Y3CuAg2Ga3 (P-62m)
functional: PET-MAD-S 1.6 (machine-learned potential)
heat of formation: -0.52 eV/atom

Ti$_{2}$Se$_{3}$Te (P3m1, no. 156)
functional: rev-vdW-DF2
heat of formation: -0.92 eV/atom

TiSn$_{2}$S$_{5}$Se (Cm, no. 8)
functional: TM
remark: doubtful: it includes the strain energy of another functional's geometry
heat of formation: -0.77 eV/atom

Ba$_{2}$ZrSnO$_{6}$ (P4/mmm, no. 123)
functional: DFT (r2SCAN)
heat of formation: -3.10 eV/atom

lanthanum disilicate (P2$_{1}$, no. 4)
functional: SCAN+rVV10
remark: doubtful: it includes the strain energy of another functional's geometry
heat of formation: -3.43 eV/atom

Ta$_{2}$V (I4/mmm, no. 139)
functional: RPA@r2SCAN
heat of formation: 0.03 eV/atom

CH3Cl (Cmc21)
functional: PET-OMat-S+D3(BJ) (machine-learned potential)
heat of formation: -0.38 eV/atom

CsPdBr$_{3}$ (P6$_{3}$/mmc, no. 194)
functional: WC
remark: doubtful: it includes the strain energy of another functional's geometry
heat of formation: -1.14 eV/atom